Calculated properties

PBE predicts that ordered Ba<sub>0.5</sub>Sr<sub>0.5</sub>ZrO<sub>3</sub> [P4/mmm] has a volume of 14.8 Å³/atom.
PBE predicts that Pt5RuGe2Si [Pm] (-1% biaxial strain in the (100) plane) has an average DOS within approximately ±0.2 eV of the Fermi level of 0.555 states/eV per atom, an E(ε) − E(0) of 1.697 meV per atom and a mean in-plane stress σ<sub>∥</sub> (positive = tensile) of -1.487 GPa.
PBEsol+D3(BJ) gives CsLiN<sub>2</sub>Sn [P-4m2] (ε<sub>biax</sub> = +1% in the (001) plane) an orientationally averaged effective hole mass (harmonic average) of 1.436 mₑ, an E(ε) − E(0) of 1.530 meV per atom and a mean in-plane stress σ<sub>∥</sub> (positive = tensile) of 1.335 GPa.
PET-OMat-S (machine-learned potential) gives CdZnTe2 [R3m] an energy difference ΔE with respect to the P-4m2 phase of 8.59 meV per atom.